Computed values

Q: What does r2SCAN give for Cs2AgPdF6 (space group Fm-3m, No. 225)?
A: The average atomic basin volume of cesium from Bader analysis is 30.7 Å^3, the average atomic basin volume of silver from Bader analysis is 16.7 Å^3, the average atomic basin volume of palladium from Bader analysis is 12.6 Å^3 and the average atomic basin volume of fluorine from Bader analysis is 13.6 Å^3.

Task: estimate the r2SCAN result for Ba8PdAs2 (space group C2/m, No. 12).
Answer: nearest-neighbour bond length d(Ba–Pd) 3.20 angstrom and nearest-neighbour bond length d(Ba–As) 3.25 angstrom

Task: estimate the r²SCAN+rVV10 result for HgI2Br8 (space group C2/m).
Answer: mercury 5d occupation number per atom 9.9, DOS-weighted average of E − E_VBM over occupied Hg 5d states -6.03 eV, iodine 5p occupation number per atom 4.6, DOS-weighted average of E − E_VBM over occupied I 5p states -2.43 eV, bromine 4p occupation number per atom 5.2 and DOS-weighted average of E − E_VBM over occupied Br 4p states -2.09 eV

Task: estimate the r2SCAN result for Mg2Ag3Zn4 (space group C2/m).
Answer: average atomic basin volume of magnesium from Bader analysis 5.9 Å^3, average atomic basin volume of silver from Bader analysis 21.5 Å^3 and average atomic basin volume of zinc from Bader analysis 17.2 Å^3

Q: What does r²SCAN+SOC give for La2Ti2O5Se2 (space group C2/m)?
A: The VB spin splitting is 0.00 meV, the valence-band spin-splitting coefficient α is 0.00 eV Å, the energy separation of the spin-split conduction bands is 0.00 meV and the conduction-band spin-splitting coefficient α is 0.00 eV Å.

Q: What does r2SCAN give for Gd3Ni19B10 (space group C2/m, No. 12)?
A: The ΔHf is -0.41 eV atom⁻¹.

Task: estimate the r2SCAN result for Ba2InV3O11 (space group P21/c, No. 14).
Answer: hole effective mass along [010] 3.6 m_0 and m*h,∥c 28 m_0

Q: What does r2SCAN give for MgZr2Ir3 (space group P4/mmm, No. 123)?
A: The R(450 nm) is 48 %, the R(550 nm) is 51 %, the R(633 nm) is 57 % and the R(650 nm) is 57 %.